Calculations on the Pt-Pd-Al compound PtPd₂Al (P4/mmm) with rMS-RPBEl yield a formation enthalpy of -0.70 eV per atom.
Calculations on the Mo-Co-Cu-Al compound MoCo₂CuAl₄ (R3̄m) with MACE-MPA-0 (machine-learned potential) yield a formation enthalpy of -0.30 eV per atom.
With SevenNet-l3i5 (machine-learned potential), we obtain for TaW3Co8 (P-4m2) (remark: without LO-TO splitting) a highest phonon wavenumber at q = 0 (without LO–TO splitting) of 362 cm⁻¹.
Calculations on Al₄SiO₄ (Cmc2₁) with PBEsol yield an electron effective mass of 0.33 m₀.